DFT results

Crystal & Space group & Functional & ρ × λ (worst axis) [×10⁻¹⁶ Ω m²] \\
\hline
SrIr2GaSi & P4/nmm, no. 129 & r²SCAN & 24.1 \\
Sc2TaAg & P4/mmm, no. 123 & r²SCAN & 13.7 \\
NiSnSe & Pca2_1, no. 29 & r²SCAN & 180 \\
Y2TaIr4Ga3 & P-4m2 & r²SCAN & 30.5 \\
YCo2GeN & Cmcm, no. 63 & r²SCAN & 45.2 \\
LaYAl2 & Imm2, no. 44 & r²SCAN & 24.2 \\
Sc5Ir2Ga5 & Immm, no. 71 & r²SCAN & 33.4 \\
NiPdSn4 & P4/mmm, no. 123 & r²SCAN & 13.2 \\